Simulation summary

Sc₃Mn₂IrSnGe₂ in Amm2, orthorhombic (+4.5% uniaxial strain along [010]) was studied in rMS-RPBEl, where its density of states within about 0.2 eV of the Fermi level equals 0.502 states/eV per atom, its spin polarisation near the Fermi level equals -13.02 % and its largest spin moment on one atom equals 3.425 μB.
Nb₁₁Ru in Immm, orthorhombic was studied in MACE-MPA-0 (machine-learned potential), where its formation energy equals -0.1 eV per atom.
Mg₄Pd₃Cd in R3̄m, rhombohedral (on the lattice of Mg4Pd3Zn) was studied in DFT-LDA, where its calculated band gap equals 0.0 eV.
Within BEEF-vdW, Au₇Pt in I4/mmm, tetragonal is found to have a formation energy of 0.0 eV per atom.
Within HSE06+D3, silicon diselenide in Ibam, orthorhombic (-1.5% uniaxial strain along [100]) is found to have a longest distance from Si to its first shell of neighbours of 2.275 Å.
Cs₂LiNF₆ in Fm3̄m, cubic (at 9 GPa) was studied in PET-OMat-S (machine-learned potential), where its lowest optical phonon at the zone centre (negative if imaginary) equals -303.1 cm⁻¹.
Hf₄Rh₄Sb₃As in P4̄3m, cubic (on the lattice of Ti4Rh4Sb3As) was studied in HSE, where its mean distance to the nearest neighbour equals 2.589 Å and its mean distance from the Hf site to its 4 nearest neighbours equals 2.603 Å.
K₂TeBrCl₅ in I4mm, tetragonal (+2.4% uniaxial strain along [100]) was studied in GW (G0W0@r2SCAN), where its calculated band gap equals 3.9 eV.
Within r2SCAN+SOC, BaSrHfS₄ in Cmmm, orthorhombic is found to have a calculated band gap of 1.0 eV.
Au₄TeSeS₆ in P1, triclinic was studied in PET-OMat-S (machine-learned potential) (remark: doubtful: it relaxed to a cell whose proportions differ from the given one's by over 8%), where its bulk modulus equals 10 GPa.
Within r²SCAN, Ru₂FeNiAl₄ in P4mm, tetragonal is found to have a formation energy of -0.6 eV per atom.
Ga₄BPAs₄ in Imm2, orthorhombic was studied in GW (G0W0@r2SCAN), where its calculated band gap equals 0.9 eV.
Sr₆TeS₄Se in C2/m, monoclinic (at 1.5 GPa) was studied in HSE (remark: doubtful), where its mean electron effective mass equals 0.39 electron masses.
Within GGA-PBEsol, BiAgSe₂ in P4̄2₁m, tetragonal is found to have a bulk modulus of 52 GPa.
Within optB88-vdW, ordered Hg₀.₅Zn₀.₅O in R3̄m, rhombohedral (-1.6% biaxial strain in the (10-10) plane) (remark: doubtful: a label or description may not fit the structure that was computed) is found to have a calculated smallest direct gap of 1.046 eV.
YGa3 in Pm-3m (-3% biaxial strain in the (001) plane, other dimensions held) was studied in LAK (remark: doubtful), where its mean Fermi velocity equals 7.230 10⁵ m/s.